Simulation summary

When the 197Au Mössbauer spectrum of AuWTi₂ (P4/mmm) is calculated with DFT (r2SCAN), the ΔE_Q(Au) is -2.75 mm/s, the principal EFG component V_zz at the Au site is -25.9 ×10²¹ V/m² and the gold electric field gradient (EFG) asymmetry parameter is 0.00.
We ran DFT (r2SCAN) on OsRuAcSi₂ (I4̄m2) and found that its principal EFG component V_zz at the Os site is 19.7 ×10²¹ V/m², its osmium electric field gradient (EFG) asymmetry parameter is 0.00, its abs(C_Q) for Os is 409 MHz and its frequency of the uppermost Os NQR line is 204 MHz.
We ran DFT (r2SCAN) on TaMnRuPt (Pmmm) and found that its principal EFG component V_zz at the Pt site is 6.43 ×10²¹ V/m² and its platinum electric field gradient (EFG) asymmetry parameter is 0.80.
We ran r²SCAN+rVV10 on HgIn6Te4 (P-1) and found that its principal EFG component V_zz at the Hg site is -36.3 ×10²¹ V/m², its mercury electric field gradient (EFG) asymmetry parameter is 0.66, its abs(C_Q) for Hg is 340 MHz and its frequency of the uppermost Hg NQR line is 182 MHz.
When the 193Ir Mössbauer spectrum of IrZn15 (P-6m2) is calculated with DFT (r2SCAN), the ΔE_Q(Ir) is -0.42 mm/s, the principal EFG component V_zz at the Ir site is -2.74 ×10²¹ V/m² and the iridium electric field gradient (EFG) asymmetry parameter is 0.00.
When HoSm₄N₅ (I4) is calculated with DFT (r2SCAN), the E_hull is 12 meV atom⁻¹.
We ran DFT (r2SCAN) on the 193Ir Mössbauer spectrum of IrY₆S₅ (C2/m) and found that its ΔE_Q(Ir) is 1.28 mm/s, its principal EFG component V_zz at the Ir site is 8.20 ×10²¹ V/m² and its iridium electric field gradient (EFG) asymmetry parameter is 0.30.
We ran DFT (r2SCAN) on the 193Ir Mössbauer spectrum of MgIn2IrO6 (R3) and found that its ΔE_Q(Ir) is -4.86 mm/s, its principal EFG component V_zz at the Ir site is -31.3 ×10²¹ V/m² and its iridium electric field gradient (EFG) asymmetry parameter is 0.22.